wurtzite Al0.75Sc0.25N doped with Si (6.25% of cation sites), charge-compensated by cation vacancies (2.08% of cation sites), (0001)-oriented film at -3% biaxial strain, single Al32Sc12Si3N48 special quasirandom structure, lowest unconstrained polarization-switching path found for 48 formula units / DFT-PBEsol (remark: not checked against measurements) / polarisation switching barrier 67.3 meV per formula unit
wurtzite-structure ZnS with 4.17% of its cation sites occupied by Ca, fully relaxed, one Zn46Ca2S48 SQS, uniform switching through the layered hexagonal (P6_3/mmc) structure / DFT-PBEsol (remark: not checked against measurements) / polarisation switching barrier 310.0 meV per formula unit / total energy change on polarization reversal with the dopant configuration frozen 0.0 meV per formula unit / switched charge density along c divided by two (P_s) 63.2 μC cm⁻²
wurtzite Zn0.67Mg0.33O doped with Zr (4.17% of cation sites), charge-compensated by cation vacancies (4.17% of cation sites), fully relaxed, one Zn28Mg16Zr2O48 SQS, uniform switching through the layered hexagonal (P6_3/mmc) structure / DFT (LDA) (remark: not checked against measurements) / polarisation switching barrier 22.0 meV per formula unit / total energy change on polarization reversal with the dopant configuration frozen -0.2 meV per formula unit / switched charge density along c divided by two (P_s) 67.8 μC cm⁻²
polar orthorhombic (Pca21) Hf0.5Zr0.5O2 with Gd on 6.25% of the cation sites and compensating vacancies on 1.56% of the O sites, (001)-oriented film at +2% biaxial strain, single Hf15Zr15Gd2O63 special quasirandom structure, lowest unconstrained polarization-switching path found for 32 formula units / DFT-PBEsol (remark: not checked against measurements; the path passes a structure below both polar states; may be too low; its saddle is one of uniform reversal) / polarisation switching barrier 10.8 meV per formula unit
wurtzite-structure AlN with 33.3% of its cation sites occupied by Y, (0001) film, 0% biaxial strain, Al32Y16N48 SQS cell, homogeneous polarization switching via the h-BN-like structure / r2SCAN+rVV10 (remark: not checked against measurements) / polarisation switching barrier 333.3 meV per formula unit / total energy change on polarization reversal with the dopant configuration frozen 1.2 meV per formula unit
(Mg, Si)-codoped w-Al0.75Sc0.25N with Mg on 4.17% and Si on 4.17% of cation sites, fully relaxed, one Al32Sc12Si2Mg2N48 SQS, uniform switching through the layered hexagonal (P6_3/mmc) structure / DFT-PBEsol (remark: not checked against measurements) / polarisation switching barrier 90.2 meV per formula unit / total energy change on polarization reversal with the dopant configuration frozen 8.0 meV per formula unit / switched charge density along c divided by two (P_s) 115.0 μC cm⁻²
wurtzite ZnO with Cd on 8.33% of the cation sites, (0001) film at -3% biaxial strain, one quasi-random Zn44Cd4O48 cell, lowest unconstrained path found for polarization reversal in 48 formula units / DFT-PBEsol (remark: not checked against measurements) / polarisation switching barrier 65.8 meV per formula unit
(Mg, Hf)-codoped w-AlN with Mg on 16.7% and Hf on 16.7% of cation sites, (0001) film, 0% biaxial strain, Al32Mg8Hf8N48 SQS cell, homogeneous polarization switching via the h-BN-like structure / DFT-r2SCAN (remark: not checked against measurements) / polarisation switching barrier 263.4 meV per formula unit / total energy change on polarization reversal with the dopant configuration frozen -5.8 meV per formula unit / switched charge density along c divided by two (P_s) 116.7 μC cm⁻²
polar o-Hf0.75Zr0.25O2 with 6.25% of the cations replaced by Si, σ = 0, Hf23Zr7Si2O64 SQS (one configuration), homogeneous P reversal through P4_2/nmc / DFT (LDA) (remark: not checked against measurements; the tetragonal structure is distorted) / polarisation switching barrier 28.2 meV per formula unit / total energy change on polarization reversal with the dopant configuration frozen 8.6 meV per formula unit / switched charge density along c divided by two (P_s) 46.5 μC cm⁻²
(Zn, W)-codoped w-GaN with Zn on 6.25% and W on 2.08% of cation sites, fully relaxed, one Ga44Zn3WN48 SQS, uniform switching through the layered hexagonal (P6_3/mmc) structure / DFT-PBEsol (remark: not checked against measurements) / polarisation switching barrier 408.6 meV per formula unit / total energy change on polarization reversal with the dopant configuration frozen -3.1 meV per formula unit / switched charge density along c divided by two (P_s) 132.8 μC cm⁻²
(Na, Sc)-codoped w-ZnO with Na on 8.33% and Sc on 8.33% of cation sites, fully relaxed, one Zn40Na4Sc4O48 SQS, uniform switching through the layered hexagonal (P6_3/mmc) structure / DFT-PBEsol (remark: not checked against measurements) / polarisation switching barrier 64.1 meV per formula unit / total energy change on polarization reversal with the dopant configuration frozen 10.2 meV per formula unit / switched charge density along c divided by two (P_s) 78.7 μC cm⁻²
(Zn, Ti)-codoped w-AlN with Zn on 8.33% and Ti on 8.33% of cation sites, (0001)-oriented film at 0% biaxial strain, single Al40Zn4Ti4N48 special quasirandom structure, lowest unconstrained polarization-switching path found for 48 formula units / DFT-r2SCAN (remark: not checked against measurements) / polarisation switching barrier 78.2 meV per formula unit
wurtzite-type AlN containing 2.08 at.% substitutional phosphorus on an anion basis, σ = 0, Al48PN47 cell, uniform +P → layered hexagonal → −P switching / HSE06 on r2SCAN+rVV10 geometries (remark: not checked against measurements) / polarisation switching barrier 243.8 meV per formula unit
La/H co-substituted polar orthorhombic ZrO2, La at 6.25% of the cation sublattice and H at 3.12% of the anion sublattice, zero stress, single Zr30La2O62H2 SQS, homogeneous polarization switching via Pbcm, O ions crossing the cation planes / DFT-r2SCAN (remark: not checked against measurements) / polarisation switching barrier 136.1 meV per formula unit / total energy change on polarization reversal with the dopant configuration frozen 0.0 meV per formula unit / switched charge density along c divided by two (P_s) 66.7 μC cm⁻²
wurtzite Al0.75Sc0.25N with Be on 8.33% of the cation sites and O on 8.33% of the anion sites, stress-free, one quasi-random Al32Sc12Be4N44O4 cell, uniform polarization reversal through the layered hexagonal structure / r2SCAN+rVV10 (remark: not checked against measurements) / polarisation switching barrier 117.5 meV per formula unit / total energy change on polarization reversal with the dopant configuration frozen 1.7 meV per formula unit / switched charge density along c divided by two (P_s) 114.2 μC cm⁻²
wurtzite AlN with Si on 6.25% of the cation sites and compensating vacancies on 2.08% of the cation sites, (0001) film at -3% biaxial strain, one quasi-random Al44Si3N48 cell, lowest unconstrained path found for polarization reversal in 48 formula units / DFT (LDA) (remark: not checked against measurements) / polarisation switching barrier 83.5 meV per formula unit
polar orthorhombic (Pca21) ZrO2 with Ga on 6.25% of the cation sites and compensating vacancies on 1.56% of the O sites, (001)-oriented film at +1% biaxial strain, single Zr30Ga2O63 special quasirandom structure, lowest unconstrained polarization-switching path found for 32 formula units / DFT-PBEsol (remark: not checked against measurements; the path passes a structure below both polar states) / polarisation switching barrier 18.2 meV per formula unit
polar orthorhombic (Pca21) HfO2 with Al on 6.25% of the cation sites and Mo on 3.12% of the cation sites, stress-free, one quasi-random Hf29Al2MoO64 cell, uniform polarization reversal with the polar and spacer layers swapping roles / HSE06 on r2SCAN+rVV10 geometries (remark: not checked against measurements; may be too low, as this method's own top may lie elsewhere) / polarisation switching barrier 8.9 meV per formula unit
wurtzite AlN with Sr on 8.33% of the cation sites and Ti on 8.33% of the cation sites, stress-free, one quasi-random Al40Sr4Ti4N48 cell, uniform polarization reversal through the layered hexagonal structure / DFT (LDA) (remark: not checked against measurements) / polarisation switching barrier 215.1 meV per formula unit / total energy change on polarization reversal with the dopant configuration frozen 20.2 meV per formula unit / switched charge density along c divided by two (P_s) 127.6 μC cm⁻²
polar orthorhombic (Pca21) Hf0.5Zr0.5O2 with Al on 6.25% of the cation sites and Ta on 6.25% of the cation sites, (001) film at -2% biaxial strain, one quasi-random Hf14Zr14Al2Ta2O64 cell, lowest unconstrained path found for polarization reversal in 32 formula units / DFT-r2SCAN (remark: not checked against measurements; the path passes a structure below both polar states) / polarisation switching barrier 37.0 meV per formula unit
(Ca, Sn)-codoped w-GaN with Ca on 16.7% and Sn on 16.7% of cation sites, fully relaxed, one Ga32Ca8Sn8N48 SQS, uniform switching through the layered hexagonal (P6_3/mmc) structure / HSE06 on r2SCAN+rVV10 geometries (remark: not checked against measurements) / polarisation switching barrier 330.8 meV per formula unit
(Ca, Sn)-codoped w-AlN with Ca on 4.17% and Sn on 4.17% of cation sites, zero stress, one Al44Ca2Sn2N48 SQS supercell, best unconstrained minimum-energy path found for switching 48 f.u. / DFT-r2SCAN (remark: not checked against measurements) / polarisation switching barrier 81.1 meV per formula unit
polar orthorhombic (Pca21) ZrO2 with S on 6.25% of the anion sites, stress-free, Zr32O60S4 cell, lowest unconstrained path found for polarization reversal in 32 formula units / DFT-PBEsol (remark: not checked against measurements) / polarisation switching barrier 22.4 meV per formula unit
O-deficient orthorhombic Pca2_1 ZrO2 with uncompensated vacancies on 1.56% of the O sites, (001) film, -2% biaxial, Zr32O63 cell, uniform reversal (polar and spacer layers interchange) / DFT (LDA) (remark: not checked against measurements) / polarisation switching barrier 37.0 meV per formula unit / total energy change on polarization reversal with the dopant configuration frozen 3.9 meV per formula unit / switched charge density along c divided by two (P_s) 62.6 μC cm⁻²
polar orthorhombic (Pca21) HfO2 with Gd on 6.25% of the cation sites and compensating vacancies on 1.56% of the O sites, (111)-oriented film at -2% biaxial strain, single Hf30Gd2O63 special quasirandom structure, lowest unconstrained polarization-switching path found for 32 formula units / HSE06 on r2SCAN+rVV10 geometries (remark: not checked against measurements) / polarisation switching barrier 39.3 meV per formula unit
polar orthorhombic (Pca21) Hf0.5Zr0.5O2 with Sr on 6.25% of the cation sites and compensating vacancies on 3.12% of the O sites, (001) film, +2% biaxial strain, Hf15Zr15Sr2O62 SQS cell, homogeneous polarization switching via Pbcm with O crossing the cation planes / r2SCAN+rVV10 (remark: not checked against measurements) / polarisation switching barrier 135.5 meV per formula unit / total energy change on polarization reversal with the dopant configuration frozen 1.0 meV per formula unit / switched charge density along c divided by two (P_s) 65.2 μC cm⁻²
(Ca, Ti)-codoped w-AlN with Ca on 8.33% and Ti on 8.33% of cation sites, (0001)-oriented film at -3% biaxial strain, single Al40Ca4Ti4N48 special quasirandom structure, lowest unconstrained polarization-switching path found for 48 formula units / DFT (LDA) (remark: not checked against measurements) / polarisation switching barrier 90.7 meV per formula unit
polar orthorhombic (Pca21) HfO2 with Nd on 6.25% of the cation sites and compensating vacancies on 1.56% of the O sites, (111)-oriented film at +2% biaxial strain, single Hf30Nd2O63 special quasirandom structure, lowest unconstrained polarization-switching path found for 32 formula units / DFT (LDA) (remark: not checked against measurements) / polarisation switching barrier 39.0 meV per formula unit
polar orthorhombic (Pca21) ZrO2 with Sc on 12.5% of the cation sites and compensating vacancies on 3.12% of the O sites, (111) film with ε_xx = ε_yy = 0% in the film plane, one Zr28Sc4O62 SQS supercell, homogeneous reversal, former spacer layers carrying the polarization afterwards and former polar layers acting as spacers / DFT-r2SCAN (remark: not checked against measurements; the polar phase is strongly distorted) / polarisation switching barrier 27.8 meV per formula unit / total energy change on polarization reversal with the dopant configuration frozen 26.4 meV per formula unit / switched charge density along c divided by two (P_s) 37.1 μC cm⁻²
polar o-HfO2 with 6.25% of the cations replaced by Sn, (111) film with ε_xx = ε_yy = +2% in the film plane, one Hf30Sn2O64 SQS supercell, homogeneous reversal, former spacer layers carrying the polarization afterwards and former polar layers acting as spacers / HSE06 on r2SCAN+rVV10 geometries (remark: not checked against measurements; may be too low, as this method's own top may lie elsewhere) / polarisation switching barrier 12.8 meV per formula unit
(Ca, Hf)-codoped w-AlN with Ca on 16.7% and Hf on 16.7% of cation sites, (0001) film, 0% biaxial strain, Al32Ca8Hf8N48 SQS cell, homogeneous polarization switching via the h-BN-like structure / DFT (LDA) (remark: not checked against measurements) / polarisation switching barrier 271.3 meV per formula unit / total energy change on polarization reversal with the dopant configuration frozen -16.2 meV per formula unit / switched charge density along c divided by two (P_s) 112.3 μC cm⁻²
wurtzite AlN with 16.7% Y on the cation sublattice, the Y atoms occupying only every other basal plane, stress-free Al40Y8N48 supercell, lowest-barrier unconstrained polarization reversal pathway found in 48 f.u. / HSE06 on r2SCAN+rVV10 geometries (remark: not checked against measurements) / polarisation switching barrier 67.5 meV per formula unit